a Sc2Pt3Sn(10-10) slab (space group P-3m1, no. 164) (8.0 Å slab) was studied in HSE06 (remark: doubtful: it includes the strain energy of another functional's geometry), where its surface energy equals 1.24 J/m^2.

The (101) surface of Ir4Cu (space group I4/m) (6.4 Å film) was studied in PBEsol, where its work function equals 5.00 eV.

A neutral vacant P site in CrVO4-type PVO4 (space group Cmcm, no. 63) (cell size N_atoms = 36) was studied in r²SCAN+D3(BJ)-ATM (remark: not the ground state), where its theoretical widest band gap in the vicinity of the Fermi level equals 0.665 eV and its theoretical energy separation between the highest filled and lowest empty states equals 0.000 eV.

Within HSE06, the (010) surface of Pb3SSe2 (space group P21/m) (8.5 Å film) is found to have a mean nearest-neighbour (NN) spacing of 2.791 Å, a separation of the film's two opposite outermost atomic planes of 6.537 Å and a minimum interatomic distance of 2.727 Å.

Within HSE12s, a LaPdCuGa(11-20) slab (space group R3m, no. 160) (6.5 Å slab) is found to have a density of states N(E) averaged over approximately E_F ± 0.2 eV of 0.528 states/eV per atom.

A neutral vacant Sr site in SrZnBiSb (space group C2/m, no. 12) (32-atom simulation cell, with respect to the elemental phases) was studied in SevenNet-0 (machine-learned potential), where its formation energy E_f equals 2.37 eV.

Within r2SCAN, a MgMnBi2S4Cl2(010) slab (space group C2/m, no. 12) (3.8 Å slab) (remark: not the ground state) is found to have a maximum site-projected spin moment of 4.423 Bohr magnetons.

Within r2SCAN, Cs on the Ba site in BaPo (barium polonide) (space group Fm-3m, no. 225) (1 out of 16) is found to have a lattice parameter a of 7.231 Å, a mean dopant-site bond length (CN = 6) of 3.743 Å and an atomic volume change ΔΩ/Ω_0 of 1.223 %.

A neutral Si-on-vanadium antisite in MgVSiO5 (space group Cc, no. 9) (cell size N_atoms = 32) was studied in vdW-DF-cx, where its total spin magnetic moment of the cell equals 3 Bohr magnetons and its maximum site-projected spin moment equals 0.962 Bohr magnetons.

La2Pd3Zn6 (space group P31m, no. 157) was studied in HSE06, where its density of states N(E) averaged over approximately E_F ± 0.4 eV equals 0.421 states/eV per atom.

In on the Bi site in Ba3BiO (space group Pm-3m, no. 221) (1 out of 8) was studied in AM05 (remark: doubtful), where its density of states N(E) averaged over approximately E_F ± 0.4 eV equals 0.551 states/eV per atom.

Within r²SCAN+rVV10, As on the Se site (5-fold site) in Ba2Se3 (space group I41md, no. 109) (1 out of 18) (remark: doubtful: it includes the strain energy of another functional's geometry) is found to have an energy of substitution of 1.62 eV.

The (100) surface of UOSe (space group P4/nmm) (3.8 Å film) was studied in MS0 (remark: doubtful), where its work function equals 4.41 eV.

Within r2SCAN, CoNi2 (space group P-3m1) is found to have a density of states N(E) averaged over approximately E_F ± 0.2 eV of 1.007 states/eV per atom, a mean Fermi velocity ⟨v_F⟩ of 3.583 10⁵ m/s, a near-E_F spin polarization of -73.03 % and a maximum site-projected spin moment of 1.897 Bohr magnetons.

Within HSE12s, a CaZn3Ge2(100) slab (space group C2/m, no. 12) (21.5 Å slab) is found to have a work function of 4.16 eV.

A neutral vacant Zr site in K2ZrF6 (potassium fluorozirconate) (space group C2/c, no. 15) (cell size N_atoms = 54) was studied in PBEsol (remark: doubtful), where its theoretical widest band gap in the vicinity of the Fermi level equals 4.002 eV.

a ScNi(110) slab (space group Pm-3m, no. 221) (8.8 Å slab) was studied in LDA, where its theoretical energy gap equals 0.00 eV.

a RbK2Bi(11-20) slab (space group P-6m2, no. 187) (15.4 Å slab) was studied in HISS+SOC (remark: doubtful: the gap is so narrow that the bands may be crossed or inverted), where its theoretical E_g^dir equals 0.090 eV.

Within PET-OMat-S (machine-learned potential), a neutral Au-on-vanadium antisite in V2Pt9Au (space group P4/mmm, no. 123) (24-atom simulation cell, with respect to the elemental phases) is found to have a formation energy E_f of 2.27 eV.

Within r²SCAN+D3(BJ), V2S (space group P4/nmm) is found to have a density of states N(E) averaged over approximately E_F ± 0.2 eV of 0.685 states/eV per atom.

an In2GaAs3(110) slab (space group C2221, no. 20) (5.7 Å slab) was studied in PBEsol, where its surface energy equals 0.69 J/m^2.

Ga on the Si site (site 1 of 3) in Nb2W3Si3C8 (space group P3m1, no. 156) (doped with 8.33% gallium) was studied in PBEsol, where its density of states N(E) averaged over approximately E_F ± 0.4 eV equals 0.443 states/eV per atom.

Within OFR2, a neutral Sc-on-Ba antisite (site 2 of 2) in Ba3ScFe2O9 (space group P-3m1) (30-atom cell) is found to have a density of states N(E) averaged over approximately E_F ± 0.4 eV of 0.190 states/eV per atom, a near-E_F spin polarization of -3.96 %, a total spin magnetic moment of the cell of 14.98 Bohr magnetons and a maximum site-projected spin moment of 3.789 Bohr magnetons.

Within BEEF-vdW, LuScCF2 (space group C2/m, no. 12) is found to have a Debye temperature (elastic) of 371.9 K.

an YbFeGe(010) slab (space group C2/m, no. 12) (4.1 Å slab) was studied in HSE06, where its magnetic moment equals 0.83 μB/atom.

The (010) surface of Zn3STe2 (space group Imm2) (12.4 Å film) was studied in HSE06, where its mean nearest-neighbour (NN) spacing equals 2.443 Å, its separation of the film's two opposite outermost atomic planes equals 10.80 Å and its minimum interatomic distance equals 2.307 Å.

Within PBEsol, a Ti5Mn4Fe(101) slab (space group P4/mmm, no. 123) (8.6 Å slab) is found to have a work function of 3.65 eV.

A neutral Ga-on-Sb antisite in Zr5Ga2Sb (space group Fmmm, no. 69) (32-atom simulation cell, with respect to the elemental phases) was studied in PBEsol, where its formation energy E_f equals 1.17 eV.

The (100) surface of In3Al2Sb5 (space group I-4m2) (9.0 Å film) was studied in LDA, where its theoretical energy gap equals 0.72 eV.

The (110) surface of TaPd2Cu (space group P4/mmm) (6.0 Å film) was studied in r2SCAN (remark: doubtful), where its density of states N(E) averaged over approximately E_F ± 0.2 eV equals 0.495 states/eV per atom.

The (101) surface of Zr4GeSi (space group P4/mcc) (4.1 Å film) was studied in HISS, where its density of states N(E) averaged over approximately E_F ± 0.2 eV equals 0.609 states/eV per atom.

Within HSE06+D3(BJ), AlGaTe2 (space group Cm, no. 8) is found to have a hole effective mass m_h* harmonically averaged over directions of 0.260 mₑ, a Hill shear modulus of 20.59 GPa, a Young's modulus (Voigt–Reuss–Hill average) of 50.77 GPa, a largest normal-mode wavenumber at the simulation cell's Brillouin-zone center of 397.4 cm^-1, a ΔH_mix relative to GaTe (R-3m) and AlTe (R-3m) of -12.45 meV per atom and a Poisson's ratio (Voigt–Reuss–Hill average) of 0.233.